Task: estimate the r2SCAN meta-GGA result for an O atom (bonded to 1 In and 3 Ga; 3.18 Å from the defect) at interstitial H (charge -1; as H on metal; nearest metals In at 1.9 Å, In at 2.0 Å, Ga at 3.2 Å, Ga at 3.2 Å and In at 3.5 Å) in amorphous In-Ga oxide (In:Ga = 1:2) (remark: such values missed their lab check; a learned potential made the glass; usually not the lowest form at this charge; includes a lasting rearrangement of the glass).
Answer: oxygen-17 quadrupolar coupling C_Q 1.71 MHz and η (EFG) 0.52

Task: estimate the RPBE//rev-vdW-DF2 result for H loss from SiH₃CH₃* to give SiH₂CH₃* and H* on the Si-terminated (111) facet of CoSi₂ already carrying 9.9 Cl adatoms per nm² (1.12 nm² cell) (remark: the layer has a lower arrangement that the search missed; the surface itself rearranges; the layer rearranges into a higher form than its reference, and a lower one may exist; may include a further rebuilding of the surface; it binds differently on the clean surface).
Answer: transition-state energy relative to that on the clean surface, both referenced to the gas phase 2.80 eV

Task: estimate the r2SCAN meta-GGA result for an O atom (bonded to 2 Ga and 1 Zn; 2.71 Å from the defect) at an O vacancy (charge +2; the missing O was bonded to 2 Ga and 1 Zn; nearest metals Ga at 2.0 Å, Zn at 2.1 Å, Zn at 2.7 Å, Ga at 3.2 Å and Ga at 3.2 Å) in amorphous In-Ga-Zn-O (In:Ga:Zn = 2:3:1) (remark: such values missed their lab check; a learned potential made the glass; includes a lasting rearrangement of the glass).
Answer: oxygen-17 quadrupolar coupling C_Q 4.85 MHz and η (EFG) 0.54

Task: estimate the PBEsol on HSE06 geometries result for a pair made of a Si-on-In substitution and a H interstitial defect (Si_In–Hᵢ) in InP (charge +1, spin 1/2, about C3v symmetry, nucleus: P with 4 In at 2.55 to 2.56 Å, 8.67 Å from the atom with the most spin, mean of 3 alike) (remark: this charge is never the stable one; the isotropic part lacks core polarization; in a test radical the isotropic part was over 25% off the all-electron value).
Answer: isotropic ³¹P hyperfine coupling constant 34.9 MHz and b(³¹P) (A∥ = a + 2b) 5.28 MHz

Q: What does DFT (PBEsol) give for the band of the scissor of CH2 bonded to C and O (3 modes per cell) at the reacting site after the step O-H* + Hf(OEt)4 → O-Hf(OEt)3* + EtOH on α-cristobalite SiO₂(101) surface with 4.9 single silanol groups per nm² (1.6 nm² cell) (remark: such values missed their lab check in r2SCAN+rVV10; the product may have lower forms)?
A: The intensity-weighted centroid of the harmonic frequencies is 1439 cm-1.

Q: What does ωB97X-D3(BJ) give for the gas-phase TS for protolytic formation of Ta(CH₃O)₄I from Ta(CH₃O)₅ and HI with release of CH₃OH (singlet path)?
A: The magnitude of the imaginary wavenumber is 85 cm-1 and the total Hirshfeld charge of the reactant 1 fragment is 0.06 e.

Task: estimate the RPBE//r2SCAN+rVV10 result for the reaction SnH2* → SnH* + H* (decomposition of an adsorbed fragment; the group's H moves to a surface Si atom that is two bonds from its site) bridging the two atoms of one dimer (Si and Si) on otherwise clean pseudomorphic Si₀.₅Ge₀.₅(001)-2×1 on Si (−2.0% in-plane strain) (2.36 nm² cell) (remark: not checked against measurements; one random arrangement of the alloy).
Answer: reaction energy (ΔE_rxn) -0.67 eV

Task: estimate the RPBE at r2SCAN's lattice result for a pair made of a C-on-B substitution and a B monovacancy (C_B–V_B) in c-BN (charge 0, Cs symmetry, atom: the defect's C, with 4 N as neighbours).
Answer: Einstein frequency along the stiffest axis (all other atoms fixed) 981 cm-1

Task: estimate the r2SCAN meta-GGA result for an O atom (bonded to 1 In and 2 Ga; 3.23 Å from the defect) at an O vacancy (charge +2; the missing O was bonded to 2 Ga and 1 Zn; nearest metals Ga at 2.2 Å, Zn at 2.5 Å, Ga at 2.9 Å, Ga at 3.0 Å and Ga at 3.2 Å) in amorphous In-Ga-Zn-O (In:Ga:Zn = 1:4:1) (remark: such values missed their lab check; a learned potential made the glass; includes a lasting rearrangement of the glass; the sign means little, as η is near 1).
Answer: oxygen-17 quadrupolar coupling C_Q -3.41 MHz and η (EFG) 0.98

Task: estimate the HSE06 on r2SCAN geometries result for an O atom (bonded to 1 In and 3 Zn; 3.57 Å from the defect) at interstitial H (charge +1; as a hydroxyl; nearest metals Zn at 2.4 Å, Zn at 2.4 Å, Zn at 2.5 Å, Zn at 2.5 Å and In at 3.0 Å) in amorphous In-Zn-O with In:Zn = 1:3 (remark: such values missed their lab check; a learned potential made the glass; includes a lasting rearrangement of the glass).
Answer: oxygen-17 quadrupolar coupling C_Q -3.66 MHz

Task: estimate the TASK result for near-interfacial O_i defect in an a-HfO₂/a-In₂O₃ stack (2.9 Å into the amorphous In2O3 from interface 2, bonded to 1 Hf + 2 In at charge +1, bonded to 4 In at charge -2) (remark: one site in one model; a metastable level in HSE06; the glass itself may hold the carrier; not converged with the cell's size; its depth differs with its charge; the same calculation in HSE06 missed its lab check).
Answer: Fermi level above the amorphous In₂O₃ VBM at which charge states -1 and -2 have equal formation energy 0.84 eV

Task: estimate the rev-vdW-DF2//r2SCAN+rVV10 result for the removal of one surface atom as AlBr3(g) on AlN(10-10), with one NH2 on each top Al and one H on each top N, after replacing 6.5 NH2 per nm² by Br (0.93 nm² cell) (remark: not checked against measurements; an upper bound).
Answer: ΔE_rem (minimum over sites found, any ligands supplied by the surface) 4.18 eV